{"compound": "KSbS2", "space_group": "C2/c", "method": "r²SCAN", "shortest distance between two atoms [Å]": 2.441}
{"compound": "ZrNF", "space_group": "P21/c", "method": "GGA-PBEsol", "shortest distance between two atoms [Å]": 2.103}
{"compound": "HfO6SnZn2", "space_group": "P21/c, #14", "method": "GGA-PBEsol", "shortest distance between two atoms [Å]": 2.001}
{"compound": "Co4Fe", "space_group": "C2/m, #12", "method": "GGA-PBEsol", "shortest distance between two atoms [Å]": 2.439}
{"compound": "GaAl4N5", "space_group": "C2/m", "method": "GGA-PBE", "shortest distance between two atoms [Å]": 2.026}
{"compound": "Ni3Pd2", "space_group": "C2/m, #12", "method": "GGA-PBEsol", "shortest distance between two atoms [Å]": 2.488}
{"compound": "NiCu6", "space_group": "C2/m", "method": "GGA-PBE", "shortest distance between two atoms [Å]": 2.524}
{"compound": "monoclinic zirconium(IV) oxide", "method": "DFT-LDA", "shortest distance between two atoms [Å]": 2.041}